DFT results

We ran rev-vdW-DF2//r2SCAN+rVV10 on the reaction Br(g) → Br(surface) on Ag(100) slab, initially bare, with Br surface coverage of 3.0 atoms per square nanometre (1.33 nm² slab cell) (remark: r2SCAN+rVV10 missed its lab check) and found that its mean ΔE_rxn from zero up to this coverage is -2.99 eV. When the reaction F(g) → F(surface) on Cu(111) slab, initially bare, with F surface coverage of 13.7 atoms per square nanometre (0.66 nm² slab cell) is calculated with rev-vdW-DF2//r2SCAN+rVV10 (remark: r2SCAN+rVV10 missed its lab check; a rebuilt layer, which a real surface needn't reach), the mean ΔE_rxn from zero up to this coverage is -3.77 eV. When the reaction OH(surface) + HF(g) → F(surface) + H2O(g) on α-cristobalite SiO2(101) hydroxylated with 4.9 single silanols per nm², with F in place of 2.5 OH per nm² (1.63 nm² slab cell) is calculated with r2SCAN+rVV10 (remark: not checked against measurements), the mean ΔE_rxn from zero up to this coverage is -0.35 eV and the average reaction energy from 1.2 per nm² to this coverage is -0.35 eV. We ran rev-vdW-DF2//r2SCAN+rVV10 on the reaction HBr(g) → Br(surface) + 1/2 H2(g) on Ir(111) slab, initially bare, with Br surface coverage of 3.9 atoms per square nanometre (0.76 nm² slab cell) (remark: r2SCAN+rVV10 missed its lab check) and found that its mean ΔE_rxn from zero up to this coverage is -1.29 eV. When the reaction OH(surface) + HCl(g) → Cl(surface) + H2O(g) on hydroxylated bixbyite In2O3(111), with 3.4 bridging OH per nm², after replacing 3.4 OH per nm² by Cl (1.78 nm² slab cell) is calculated with RPBE//r2SCAN+rVV10 (remark: not checked against measurements), the mean ΔE_rxn from zero up to this coverage is -0.58 eV and the average reaction energy from 2.3 per nm² to this coverage is -0.25 eV. We ran r2SCAN+rVV10 on the reaction 1/2 H2(g) → H(surface) on amorphous InGaZnO4 slab with 6.9 H adatoms per nm² on its originally bare surface (1.16 nm² slab cell) (remark: not checked against measurements; a rebuilt layer, which a real surface needn't reach; one patch of a glass that a learned potential made) and found that its mean ΔE_rxn from zero up to this coverage is -0.52 eV and its average reaction energy from 5.2 per nm² to this coverage is -0.23 eV. When the reaction O(g) → O(surface) on germanium (100) surface, initially bare with p(2×2) buckled dimers, with 0.8 × 10¹⁴ O atoms/cm² adsorbed (1.28 nm² slab cell) is calculated with r2SCAN+rVV10 (remark: this method missed its lab check on metals; a rebuilt layer, which a real surface needn't reach), the mean ΔE_rxn from zero up to this coverage is -5.33 eV. We ran rev-vdW-DF2//r2SCAN+rVV10 on the reaction N(surface) + 1/2 O2(g) → O(surface) + 1/2 N2(g) on initially bare TiN(100) with 8.4 N per 100 Å² replaced by O (0.71 nm² slab cell) (remark: not checked against measurements) and found that its mean ΔE_rxn from zero up to this coverage is -1.86 eV. When the reaction HCl(g) → Cl(surface) + 1/2 H2(g) on Pt(110) slab, initially bare, with Cl surface coverage of 18.4 atoms per square nanometre (0.87 nm² slab cell) is calculated with RPBE//r2SCAN+rVV10 (remark: r2SCAN+rVV10 missed its lab check; a rebuilt layer, which a real surface needn't reach; its electronic state is in doubt; r2SCAN+rVV10's magnetism here may be an artefact), the mean ΔE_rxn from zero up to this coverage is 0.16 eV. We ran RPBE//r2SCAN+rVV10 on the reaction H(g) → H(surface) on initially bare Al(110), after adsorbing 4.4 H per nm² (0.90 nm² cell) (remark: r2SCAN+rVV10 missed its lab check; a rebuilt layer, which a real surface needn't reach) and found that its mean ΔE_rxn from zero up to this coverage is -2.17 eV. We ran HSE06//r2SCAN+rVV10 on the reaction HF(g) → HF(surface, split or whole) on β-Si3N4(0001) with 6.0 NH2 and 6.0 NH per nm², after adsorbing 1.3 HF per nm² (1.50 nm² cell) (remark: not checked against measurements) and found that its mean ΔE_rxn from zero up to this coverage is -0.96 eV and its average reaction energy from 0.7 per nm² to this coverage is -1.12 eV. When the reaction HCl(g) → HCl(surface, split or whole) on hydroxylated monoclinic HfO2(-111), with 2.3 terminal OH and 2.3 bridging OH per nm², after adsorbing 6.1 HCl per nm² (1.31 nm² cell) is calculated with RPA@PBEsol//r2SCAN+rVV10 (remark: not checked against measurements), the mean ΔE_rxn from zero up to this coverage is -1.15 eV. We ran RPBE//r2SCAN+rVV10 on the reaction HF(g) → HF(surface, split or whole) on NH2/NH3-terminated AlN(0001) (3:1, one ligand on every top Al) after HF adsorption at 8.0 nm⁻² (1.00 nm² slab cell) (remark: not checked against measurements; the polar slab has an unscreened field) and found that its mean ΔE_rxn from zero up to this coverage is -1.65 eV and its average reaction energy from 6.0 per nm² to this coverage is -1.61 eV. We ran RPBE//r2SCAN+rVV10 on the reaction H2S(g) → S(surface) + H2(g) on Ru(0001) slab, initially bare, with S surface coverage of 5.3 atoms per square nanometre (0.76 nm² slab cell) (remark: r2SCAN+rVV10 missed its lab check) and found that its mean ΔE_rxn from zero up to this coverage is -1.99 eV. We ran HSE06//r2SCAN+rVV10 on the reaction HCl(g) → HCl(surface, split or whole) on initially clean MgO(100) with 11.4 adsorbed HCl molecules per nm² (1.41 nm² slab cell) (remark: not checked against measurements; a rebuilt layer, which a real surface needn't reach) and found that its mean ΔE_rxn from zero up to this coverage is -1.04 eV and its average reaction energy from 8.5 per nm² to this coverage is -0.76 eV. When the reaction 1/2 F2(g) → F(surface) on initially clean diamond(100)-(2×1) with symmetric dimers after adsorption of 11.9 F atoms per nm² (1.01 nm² slab cell) is calculated with RPBE//r2SCAN+rVV10 (remark: r2SCAN+rVV10 missed its lab check on metals; r2SCAN+rVV10's magnetism here may be an artefact), the mean ΔE_rxn from zero up to this coverage is -3.33 eV and the average reaction energy from 7.9 per nm² to this coverage is -3.03 eV. When the reaction O(g) → O(surface) on Rh(100) slab, initially bare, with O surface coverage of 10.5 atoms per square nanometre (1.15 nm² slab cell) is calculated with RPBE//r2SCAN+rVV10 (remark: r2SCAN+rVV10 missed its lab check; a rebuilt layer, which a real surface needn't reach), the mean ΔE_rxn from zero up to this coverage is -4.23 eV. When the reaction HF(g) → HF(surface, split or whole) on hydroxylated rutile SnO2(110), with 4.7 terminal OH and 4.7 bridging OH per nm², after adsorbing 3.1 HF per nm² (1.29 nm² cell) is calculated with RPBE//r2SCAN+rVV10 (remark: not checked against measurements; sensitive to the slab's thickness), the mean ΔE_rxn from zero up to this coverage is -0.72 eV and the average reaction energy from 1.6 per nm² to this coverage is -0.76 eV. We ran RPBE//r2SCAN+rVV10 on the reaction HF(g) → HF(surface, split or whole) on initially clean GaN(10-10) with 9.1 adsorbed HF molecules per nm² (0.99 nm² slab cell) (remark: not checked against measurements; a rebuilt layer, which a real surface needn't reach) and found that its mean ΔE_rxn from zero up to this coverage is -1.60 eV and its average reaction energy from 6.1 per nm² to this coverage is -0.31 eV. We ran r2SCAN+rVV10 on the reaction O(surface) + H2S(g) → S(surface) + H2O(g) on initially bare wurtzite ZnO(10-10) in which 8.9 O per nm² have been substituted by S (1.34 nm² slab cell) (remark: not checked against measurements; a rebuilt layer, which a real surface needn't reach) and found that its mean ΔE_rxn from zero up to this coverage is -0.86 eV and its average reaction energy from 6.0 per nm² to this coverage is -0.66 eV. We ran RPBE//r2SCAN+rVV10 on the reaction HF(g) → HF(surface, split or whole) on initially bare α-MoO3(010), after adsorbing 7.0 HF per nm² (1.29 nm² cell) (remark: not checked against measurements; a rebuilt layer, which a real surface needn't reach; the slab may be too thin) and found that its mean ΔE_rxn from zero up to this coverage is -0.28 eV and its average reaction energy from 5.4 per nm² to this coverage is -0.49 eV. We ran RPBE//r2SCAN+rVV10 on the reaction 1/2 H2(g) → H(surface) on Si(111), with one H on each top Si atom, after adsorbing 5.2 H per nm² (1.15 nm² cell) (remark: r2SCAN+rVV10 missed its lab check on metals; a rebuilt layer, which a real surface needn't reach) and found that its mean ΔE_rxn from zero up to this coverage is 0.17 eV and its average reaction energy from 3.5 per nm² to this coverage is -0.18 eV. When the reaction 1/2 H2(g) → H(surface) on restructured clean β-Ga2O3(010) after a surface hydrogen uptake of 14.6 atoms nm⁻² (1.37 nm² slab cell) is calculated with HSE06//r2SCAN+rVV10 (remark: not checked against measurements; a rebuilt layer, which a real surface needn't reach), the mean ΔE_rxn from zero up to this coverage is -0.39 eV and the average reaction energy from 10.2 per nm² to this coverage is -0.06 eV. We ran r2SCAN+rVV10 on the reaction O(surface) + F2(g) → 2 F(surface) + 1/2 O2(g) on pre-fluorinated monoclinic ZrO2(-111) (rearranged, F-bearing) that has lost 2.3 O/nm² and gained 2 F in place of each lost atom (1.33 nm² slab cell) (remark: not checked against measurements; a rebuilt layer, which a real surface needn't reach) and found that its mean ΔE_rxn from zero up to this coverage is -4.59 eV. When the reaction O(surface) + Cl2(g) → 2 Cl(surface) + 1/2 O2(g) on initially bare rutile TiO2(110), after replacing 7.8 O per nm² by 2 Cl each (1.15 nm² cell) is calculated with RPBE//r2SCAN+rVV10 (remark: not checked against measurements; a rebuilt layer, which a real surface needn't reach; sensitive to the slab's thickness), the mean ΔE_rxn from zero up to this coverage is 0.80 eV. When the reaction HCl(g) → HCl(surface, split or whole) on 4H-SiC(0001), with one H on each top Si atom, after adsorbing 4.1 HCl per nm² (0.98 nm² cell) is calculated with r2SCAN+rVV10 (remark: this method missed its lab check on metals; a rebuilt layer, which a real surface needn't reach; on the hexagonally stacked one of this polytype's two terraces), the mean ΔE_rxn from zero up to this coverage is -0.61 eV and the average reaction energy from 3.1 per nm² to this coverage is -0.82 eV. When the reaction OH(surface) + HF(g) → F(surface) + H2O(g) on fluorine-exchanged hydroxylated α-Al2O3(0001) (15.3 bridging OH nm⁻², 0.7 nm⁻² of them replaced by F) (1.37 nm² slab cell) is calculated with r2SCAN+rVV10 (remark: not checked against measurements), the mean ΔE_rxn from zero up to this coverage is -0.73 eV. We ran RPBE//r2SCAN+rVV10 on the reaction H2O(g) → O(surface) + H2(g) on W(110) slab, initially bare, with O surface coverage of 28.3 atoms per square nanometre (0.85 nm² slab cell) (remark: r2SCAN+rVV10 missed its lab check; a rebuilt layer, which a real surface needn't reach) and found that its mean ΔE_rxn from zero up to this coverage is -0.54 eV. When the reaction HCl(g) → HCl(surface, split or whole) on otherwise bare Y2O3(111) slab in the bixbyite structure carrying 4.6 adsorbed HCl per nm² (1.94 nm² slab cell) is calculated with (RPA+rSE)@PBEsol//r2SCAN+rVV10 (remark: not checked against measurements; a rebuilt layer, which a real surface needn't reach; rSE may overbind here), the mean ΔE_rxn from zero up to this coverage is -2.43 eV. When the reaction OH(surface) + HCl(g) → Cl(surface) + H2O(g) on reconstructed hydroxylated hexagonal La2O3(0001) (OH-terminated) with 2.5 OH/nm² replaced by Cl (1.20 nm² slab cell) is calculated with rev-vdW-DF2//r2SCAN+rVV10 (remark: not checked against measurements), the mean ΔE_rxn from zero up to this coverage is -1.01 eV and the average reaction energy from 0.8 per nm² to this coverage is -0.86 eV. When the reaction H2S(g) → S(surface) + H2(g) on Ni(100) slab, initially bare, with S surface coverage of 12.5 atoms per square nanometre (0.96 nm² slab cell) is calculated with r2SCAN+rVV10 (remark: this method missed its lab check; a rebuilt layer, which a real surface needn't reach; this coverage is unstable against its neighbours, or a lower structure was missed), the mean ΔE_rxn from zero up to this coverage is -1.72 eV. We ran rev-vdW-DF2//r2SCAN+rVV10 on the reaction HF(g) → HF(surface, split or whole) on initially bare Si0.5Ge0.5(100), with buckled dimers (p(2×2)), after adsorbing 4.9 HF per nm² (1.23 nm² slab cell) (remark: r2SCAN+rVV10 missed its lab check on metals; a rebuilt layer, which a real surface needn't reach; one random arrangement of the alloy) and found that its mean ΔE_rxn from zero up to this coverage is -2.06 eV and its average reaction energy from 3.3 per nm² to this coverage is -1.53 eV.